First-principles data

With r2SCAN meta-GGA, we obtain for glassy Si0.52La0.22Y0.17Al0.09O1.76 (remark: a learned potential made the glass) a low-frequency dielectric constant of 10.4.

Calculations on amorphous Si53Mg47 oxide with r²SCAN+rVV10 (remark: a learned potential made the glass) yield a volumetric mass density of 2.709 g/cm3, a Young's modulus (Y) of 93.6 GPa, an average cation coordination number of 4.39, a mean nearest-neighbour bond distance of 1.833 Å and a formation energy per atom (E_form) of -2.98 eV/atom.

With r²SCAN with HSE06's shift, we obtain for glassy Si0.38Te0.32Sb0.3 (remark: a learned potential made the glass) a n at 1550 nm of 4.406.

With r2SCAN meta-GGA, we obtain for amorphous Ta50Ti22Ge20Nb8 oxide (remark: a learned potential made the glass) a low-frequency dielectric constant of 16.1.

With r²SCAN with HSE06's shift, we obtain for glassy S0.61Ge0.19Se0.13Sb0.07 (remark: a learned potential made the glass) a n at 1550 nm of 2.247.

With r²SCAN+rVV10, we obtain for glassy InGaOx (In:Ga = 59:41) (remark: a learned potential made the glass) a volumetric mass density of 6.307 g/cm3, a Young's modulus (Y) of 115 GPa, an average cation coordination number of 5.28, a mean nearest-neighbour bond distance of 2.065 Å and a formation energy per atom (E_form) of -1.88 eV/atom.

With r²SCAN+rVV10, we obtain for amorphous Ti63Ta24La13 oxide (remark: a learned potential made the glass) a volumetric mass density of 5.509 g/cm3, a Young's modulus (Y) of 110 GPa, an average cation coordination number of 5.96, a mean nearest-neighbour bond distance of 2.044 Å and a formation energy per atom (E_form) of -3.31 eV/atom.

Calculations on glassy Hf0.52Zr0.31Y0.17O1.92 with r²SCAN with HSE06's shift (remark: a learned potential made the glass) yield a calculated E_Tauc of 5.25 eV and a n at 633 nm of 2.118.

Calculations on glassy Si0.635Mg0.365O1.64 with a learned potential yield a volumetric mass density of 2.481 g/cm3, a number density of 74.46 atoms/nm³ and an average cation coordination number of 4.241.

With r²SCAN+rVV10, we obtain for amorphous Zn33Mg30In29Hf8 oxide (remark: a learned potential made the glass) a volumetric mass density of 5.763 g/cm3, a Young's modulus (Y) of 108 GPa, an average cation coordination number of 4.87, a mean nearest-neighbour bond distance of 2.061 Å and a formation energy per atom (E_form) of -2.19 eV/atom.

Calculations on glassy silicon aluminum oxynitride (Al/(Si+Al) = 0.09, N/(N+O) = 0.6) with r2SCAN meta-GGA (remark: a learned potential made the glass) yield a low-frequency dielectric constant of 7.33.

With r2SCAN meta-GGA, we obtain for amorphous Co50Fe21Si17Nb12 (remark: a learned potential made the glass) a volumetric mass density of 7.879 g/cm3, a mean coordination number of 12.5, a mean nearest-neighbour bond distance of 2.581 Å and a formation energy per atom (E_form) of -0.0974 eV/atom.

Calculations on amorphous In46Sn31Si17Ge6 oxide with r²SCAN+rVV10 (remark: a learned potential made the glass) yield a volumetric mass density of 5.851 g/cm3, a Young's modulus (Y) of 99.6 GPa, an average cation coordination number of 5.37, a mean nearest-neighbour bond distance of 2.040 Å and a formation energy per atom (E_form) of -1.97 eV/atom.

With r²SCAN with HSE06's shift, we obtain for amorphous Ge27Sn15Se58 (remark: a learned potential made the glass; this method failed a lab check: Tauc gap, between like materials) a calculated E_Tauc of 1.26 eV.

Calculations on amorphous Si64N27O9 at 2.570 g/cm³ with r²SCAN+rVV10 (remark: a learned potential made the glass) yield a Young's modulus (Y) of 149 GPa, a mean coordination number of 3.52, a mean nearest-neighbour bond distance of 2.008 Å, a formation energy per atom (E_form) of -0.720 eV/atom and a pressure (−Tr(σ)/3) of -1.4 GPa.

With r2SCAN meta-GGA, we obtain for amorphous Si58H15C14N13 at 2.523 g/cm³ (remark: a learned potential made the glass) a low-frequency dielectric constant of 13.0.

Calculations on glassy silicon aluminum oxynitride (Al/(Si+Al) = 0.09, N/(N+O) = 0.77) with r²SCAN+rVV10 (remark: a learned potential made the glass) yield a volumetric mass density of 3.011 g/cm3, a Young's modulus (Y) of 227 GPa, an average cation coordination number of 4.03, a mean nearest-neighbour bond distance of 1.734 Å and a formation energy per atom (E_form) of -1.46 eV/atom.

With r²SCAN+rVV10, we obtain for glassy Sn0.38Al0.34Zn0.28O1.55 (remark: a learned potential made the glass) a volumetric mass density of 5.341 g/cm3, a Young's modulus (Y) of 125 GPa, an average cation coordination number of 4.97, a mean nearest-neighbour bond distance of 1.969 Å and a formation energy per atom (E_form) of -2.20 eV/atom.

With r²SCAN with HSE06's shift, we obtain for glassy Hf0.71Ta0.15Y0.14O2 (remark: a learned potential made the glass) a calculated E_Tauc of 5.10 eV and a n at 633 nm of 2.081.

Calculations on glassy Se0.76Ge0.18Sb0.06 with r²SCAN with HSE06's shift (remark: a learned potential made the glass; this method failed a lab check: Tauc gap, between like materials) yield a calculated E_Tauc of 1.62 eV.

Calculations on glassy Si0.8B0.15Al0.05O1.9 with r²SCAN+rVV10 (remark: a learned potential made the glass) yield a volumetric mass density of 2.170 g/cm3, a Young's modulus (Y) of 59.8 GPa, an average cation coordination number of 3.85, a mean nearest-neighbour bond distance of 1.596 Å and a formation energy per atom (E_form) of -2.92 eV/atom.

With r2SCAN meta-GGA, we obtain for amorphous Si80Al20 oxynitride with 74% N (remark: a learned potential made the glass) a low-frequency dielectric constant of 7.88.

With r²SCAN+rVV10, we obtain for glassy Se0.44Ge0.31Sb0.19Te0.06 (remark: a learned potential made the glass) a volumetric mass density of 5.029 g/cm3, a Young's modulus (Y) of 26.0 GPa, a mean coordination number of 2.86, a mean nearest-neighbour bond distance of 2.568 Å and a formation energy per atom (E_form) of -0.105 eV/atom.

Calculations on amorphous Ge35Te49Se16 with r²SCAN+rVV10 (remark: a learned potential made the glass) yield a volumetric mass density of 5.136 g/cm3, a Young's modulus (Y) of 21.4 GPa, a mean coordination number of 2.71, a mean nearest-neighbour bond distance of 2.594 Å and a formation energy per atom (E_form) of -0.00257 eV/atom.